3-atom Cu cluster on α-cristobalite SiO₂(101) at 4.9 F nm⁻², lowest-energy geometry found, no chemical reaction with the support by PBEsol (remark: the same calculation in r2SCAN+rVV10 missed its lab check; a cluster changed between flat and heaped in this method; the flat form isn't level) => per-atom dissociation energy of the supported cluster into isolated adatoms 1.47 eV, energy cost of splitting off one atom as an isolated adatom 1.72 eV, formation energy per metal atom (reference: bulk metal) 2.53 eV, average energy per atom needed to remove all atoms of the cluster from the surface to vacuum as free atoms 1.55 eV